Calculated properties

The step along [011] on the Al-ended (100) surface of RuAl in Pm-3m (unreconstructed, one layer high, from the vicinal (2 -1 1) surface with terraces 4.2 Å wide, lowest-energy edge termination in PBEsol at midway chemical potentials, whose least coordinated atom is Al with 6 neighbours, stoichiometric) was studied in RPBE on rescaled PBEsol geometries (remark: the same calculation in r2SCAN+rVV10 missed its lab check), where its step formation energy per period equals 1192 meV and its step formation energy per length equals 279.1 meV/Å.